First-principles data

ScInAlN₃ (space group #156), -2.25% uniaxial strain along [1-100], other dimensions held by LDA => strain energy per atom 7.498 meV/atom, uniaxial stress σ (positive in tension) -10.41 GPa
RhSn₂ (space group #140), +2% biaxial strain in the (001) plane by TM (remark: doubtful) => strain energy per atom 10.83 meV/atom